Computed values

The etch step (*Si)Si(OH)3 + H(g) → *Si• + SiH(OH)3(g) (H• breaking the last Si-Si back bond) on H-terminated Si(111) (one H per surface Si atom) (1.15 nm² supercell) was studied in HSE06-D3(BJ)//r2SCAN+rVV10 (remark: not checked against measurements), where its adsorption energy before reaction (negative if bound) equals -0.03 eV, its reaction energy (from the separated reactants to the separated products) equals -0.80 eV, its reaction energy (from the separated reactants to the adsorbed products, before desorption) equals -1.23 eV and its desorption energy of the gaseous product equals 0.43 eV.
The etch step (*Ge)(*GeH)(*Si)Si(OH) + HCl(g) → (*GeH)(*Si)SiCl(OH) + *GeH (HCl breaking the Si-Ge back bond) on OH/H-terminated Si0.5Ge0.5(100) (OH on Si and H on Ge in each dimer, alternating sides of the row) (initial d(Si–O) = 1.66 Å, d(Si–Si) = 2.36 Å, d(Si–Ge) = 2.39 and 2.47 Å at the reacting Si, 2.39 Å bond cleaved, 1.22 nm² supercell) was studied in RPBE//r2SCAN+rVV10 (remark: not checked against measurements; one random arrangement of the alloy), where its adsorption energy before reaction (negative if bound) equals -0.15 eV and its reaction energy (from the separated reactants to the product) equals 0.22 eV.